First-principles data

## C2SiGe5 (Pm)
MACE-MPA-0 (machine-learned potential) results
remark: doubtful: it relaxed to a cell whose proportions differ from the given one's by over 8%
energy of mixing from CSi3 and CGe3 in the Pmmn structure: 8.150 meV/atom

## CSiGe2 (Pmn21)
MACE-MPA-0 (machine-learned potential) results
remark: doubtful: it relaxed to a cell whose proportions differ from the given one's by over 8%
energy of mixing from CSi3 and CGe3 in the Pmmn structure: 15.13 meV/atom